Simulation summary

## a-InGaZnO (In:Ga:Zn = 2:1:1), O atom (bonded to 1 In and 3 Zn; 3.60 Å from the defect) at an O vacancy holding one H (charge +1; as H on metal; the missing O was bonded to 2 In and 1 Ga; nearest metals In at 2.1 Å, In at 2.1 Å, Ga at 2.8 Å, Zn at 3.7 Å and Ga at 3.9 Å)
r2SCAN results
remark: such values missed their lab check; a learned potential made the glass; includes a lasting rearrangement of the glass
C_Q(¹⁷O): 4.69 MHz
η_Q: 0.69

## InMe3 adsorbed on bare α-MoO3(010), coverage 0.77 per nm², reacted: split into InC2H6 (on O) and CH3 (on O), 1 In-C bond opened
RPBE-D3//r2SCAN+rVV10 results
remark: not checked against measurements; electrons probably enter the slab's conduction band, so it's sensitive to the cell and method; other products may be lower
energy change on reactive adsorption of the gas-phase molecule (negative if exothermic): -1.42 eV

## a-InGaZnO (In:Ga:Zn = 1:1:2), O atom (neighbours Ga at 1.84 Å (which has 3 O), Ga at 1.92 Å (5 O), In at 2.21 Å (6 O); 2.84 Å from the defect) at an O vacancy (charge +1; the missing O was bonded to 1 Ga and 2 Zn; nearest metals Ga at 1.8 Å, Zn at 2.0 Å, Zn at 2.4 Å, Zn at 3.5 Å and Zn at 3.7 Å)
HSE06 on r2SCAN geometries results
remark: a learned potential made the glass; this form is never the stable one in HSE06
s-like net spin within the atom's PAW radius: 0.008 electrons
p-electron spin moment of the atom within its PAW sphere: 0.060 electrons

## gaseous Hf(NMe2)3(NEtMe), name: tris(dimethylamido)(ethylmethylamido)hafnium
B2GP-PLYP-D3(BJ)//ωB97X-D3(BJ) results
remark: not checked against measurements; the ion is at best metastable
EA_adiab: -0.75 eV
anion vertical detachment energy: 0.39 eV

## YAg2In (Fm-3m, no. 225)
RPBE + Boltzmann transport with electron-phonon scattering results
remark: the same calculation in r2SCAN missed its lab check on Hall coefficients for a constant mean free path; may not be converged
low-field Hall coefficient R_0 at T = 295 K: 0.177 ×10⁻¹⁰ m³/C
295 K carrier Hall mobility (phonon scattering only): 0.79 cm² V⁻¹ s⁻¹

## gas-phase dissociative electron attachment e⁻ + Sb(vinyl)Cl2 → Sb(vinyl)Cl + Cl⁻
PBE0-D3(BJ)//ωB97X-D3(BJ) results
remark: not checked against measurements
thermochemical threshold E_th(0 K): -0.19 eV

## a-SiO2 in the dried state (surface concentration of free OH: 1.4/nm²) with Si sites that are strained and exposed, B2H6 adsorbed, cell footprint 1.45 nm², gas pressure set to 10 Pa
transition-state theory on ωB97M-V//r2SCAN+rVV10 results
remark: not checked against measurements; one patch of a glass that a learned potential made; the slab has a lower form
log10 of the equilibrium fractional coverage by the intact molecule at 250 °C, ignoring reactions: -6.8

## gaseous B(OiPr)2, name: diisopropoxoboron
ωB97X-D3(BJ) results
zero-point energy E_ZP: 5.490 eV

## cyclic CH2CH2CH2CHCH adsorbed on the Si-terminated HfSi(210) surface (lattice parameters b < c < a)
rev-vdW-DF2 results
remark: this method missed its lab check
binding energy to the surface (negative if bound): -0.96 eV
formation energy relative to CH4(g) and H2(g): 3.85 eV

## gas-phase reaction SiH3N(C(CH3)(NCH3))(CH3) → HMe-amd + SiH2, HMe-amd: N,N'-dimethylacetamidine
transition-state theory on CCSD(T)//PBE0-D3(BJ) with Lindemann falloff results
remark: the same calculation in ωB97M-V missed its lab check on main-group rates; the saddle lies below the separated products
log10 of the upper limit to the rate constant in s⁻¹ at 300 °C in 100 Pa of N2: -6.5

## InAl7N8 (Cm, no. 8), tantalum at the indium position (TaIn), alloy with ordered site occupancies
r2SCAN with HSE06 band edges results
remark: spin-orbit coupling matters here, and is left out; less sure for a partly filled d or f shell; the host's gap may be too narrow
(+2/+1) thermodynamic transition level above the valence band edge: 3.47 eV
(+2/+1) thermodynamic transition level below the conduction band edge: 1.06 eV
(+1/0) thermodynamic transition level above the valence band edge: 4.19 eV
donor ionization energy (+1/0): 0.34 eV

## dissociation of adsorbed CH3NH2 into adsorbed CH3NH and H on Si/Ti-terminated C54 TiSi2(131) (a < b < c setting)
r2SCAN+rVV10//rev-vdW-DF2 results
remark: not checked against measurements
energy of reaction with all species adsorbed separately: 0.16 eV

## LaCuPb (P6_3/mmc, no. 194), relaxed using the r2SCAN functional
LAK results
specific Sharvin conductance, (0001) plane: 0.0846 ×10¹⁵ S/m²
specific Sharvin conductance, (10-10) plane: 0.132 ×10¹⁵ S/m²
specific Sharvin conductance, (11-20) plane: 0.135 ×10¹⁵ S/m²
specific Sharvin conductance, (10-11) plane: 0.129 ×10¹⁵ S/m²

## H-terminated Si(100)-(2×1) (one H per dimer atom), band of the bend of CH bonded to two C and Hf (the 6th highest in wavenumber of 6 such; 3 modes per cell) at the reacting site after the step Si-H* + HfCp(NMe2)3 → Si-Hf(C5H5)(NMe2)2* + HNMe2, slab model with a cell area of 1.2 nm²
PBEsol results
remark: not checked against measurements; the product may have lower forms; rough, from few k-points
in-plane IR intensity per cell (x + y): 150 km/mol

## bimolecular gas-phase addition step SiH2Cl2 + WOCl4 → W(SiH2ClO)Cl5
transition-state theory with Eckart tunneling on PW6B95-D3(BJ)//ωB97X-D3(BJ) results
remark: not checked against measurements; may be far slower at low pressure
log₁₀ of the second-order rate constant (cm³ molecule⁻¹ s⁻¹) in the infinite-pressure limit at 100 °C: -26.3
log₁₀ of the second-order rate constant (cm³ molecule⁻¹ s⁻¹) in the infinite-pressure limit at 200 °C: -23.9
log₁₀ of the second-order rate constant (cm³ molecule⁻¹ s⁻¹) in the infinite-pressure limit at 300 °C: -22.4
log₁₀ of the second-order rate constant (cm³ molecule⁻¹ s⁻¹) in the infinite-pressure limit at 400 °C: -21.3

## gaseous Co(MeCp)(CO)⁺, quartet, cation of: carbonyl(methylcyclopentadienyl)cobalt
ωB97M-V//ωB97X-D3(BJ) results
remark: the doublet is spin-contaminated, so the true gap may differ much; a ground state's spin is unsure
E_el(doublet) − E_el(quartet): 0.09 eV

## ScAgSn (P-62m, no. 189), relaxed using the r2SCAN functional
HSE06 + Boltzmann transport with a constant mean free path results
remark: the same calculation in r2SCAN missed its lab check; so anisotropic that a polycrystal's value can lie far from the mean
weak-field ordinary Hall coefficient at 295 K with the magnetic field along the a axis: -27.1 ×10⁻¹⁰ m³/C
ordinary weak-field Hall coefficient at 295 K with the field along the c axis (negative for electron-like carriers): 51.1 ×10⁻¹⁰ m³/C
direction-averaged initial slope dρ_H/dB of the ordinary Hall resistivity at 295 K (negative if electron-like): -1.06 ×10⁻¹⁰ m³/C

## inward diffusion of H at the Ru/Si-terminated CsCl-type RuSi(110) surface, 1.4 H/nm², most stable site at depth ≤ 2.15 Å → most stable site at 2.15–4.3 Å depth
RPBE on rescaled rev-vdW-DF2 geometries results
remark: not checked against measurements
E_a (overall, without ZPE): 0.68 eV

## InSb (F-43m, no. 216), under uniaxial tension along [100], all other stress components relaxed
r2SCAN results
remark: not checked against measurements
engineering strain corresponding to the ideal tensile strength: 30 %

## Σ27 (552)[1-10] symmetric tilt grain boundary in bcc Mo
LAK + Landauer transport results
remark: the same calculation in r2SCAN missed its lab check
RA: 0.763 fΩ m²
⟨R⟩, average electron reflection probability: 46.6 %
areal Landauer conductance: 0.6105 ×10¹⁵ S/m²

## W (Im-3m, no. 229), silver on a lattice site (AgW)
RPBE on r2SCAN geometries results
remark: not checked against measurements
Ag defect formation energy (reference: elemental bulk Ag): 2.46 eV

## RuF dissociation step (RuF(a) → Ru(a) + F(a)) on Ru(0001) with an existing oxygen adlayer of 11.8 atoms/nm², periodic surface cell of 1.02 square nanometres
optB88-vdW//rev-vdW-DF2 results
remark: this method puts whole depositions too far uphill; the products may have a lower form, or attract
energy of reaction with all species adsorbed separately: 1.08 eV

## cassiterite (SnO2), nitrogen at the oxygen position (NO), charge q = 0, spin moment 1 μ_B, n_def = 1×10²⁰ cm⁻³, orientationally averaged
PBEsol (partly with r2SCAN force constants) + T-matrix and Boltzmann transport results
remark: the same calculation in r2SCAN missed its lab check; leaves out scattering by the defect's spin or reorientation
κ_L (300 K, defect mass perturbation only): 38.3 W/mK
LTC at 300 K with the defect modelled solely by changes in interatomic force constants: 36.7 W/mK

## S substituting for N at the 180° domain wall on (11-20) in wurtzite AlN, armchair-type inversion boundary, defect charge +1, wall area per defect 107 Å²
HSE06 on r2SCAN+rVV10 geometries results
remark: not checked against measurements; uncorrected for its images' field, which can attract the wall
E_b to the domain wall (positive if attractive): 0.040 eV
magnitude of the defect energy difference between the two domains: 0.000 eV